Simulation summary

Calculations on the (100) surface of HfZrSn in P4/nmm (8.2 Å film) with r2SCAN yield a density of states within about 0.2 eV of the Fermi level of 1.134 states/eV per atom.

Calculations on N4VZr3 in Pm-3m with HSE06 (remark: not the ground state) yield a calculated band gap of 0.00 eV.